1. ordered Cd<sub>0.8</sub>Hg<sub>0.2</sub>Te (space group R3m), shear strain of +4.5% between the [11-20] and [0001] directions: GGA-PBEsol (remark: without LO-TO splitting) top zone-centre optical mode 157 cm-1
2. WC-type niobium mononitride, pressure: 2.5 GPa: PBEsol+DMFT largest persistent d-electron local moment in the paramagnet 0.059 μ_B, largest instantaneous d-electron local moment 1.567 μ_B
3. Rb<sub>2</sub>Te<sub>5</sub> (space group C2/m): GGA-PBEsol lowest zone-center optical phonon frequency (negative if imaginary) 42.37 cm-1
4. ordered Ge<sub>0.2</sub>Si<sub>0.8</sub>C (space group P3m1): HSE calculated direct band gap 3.863 eV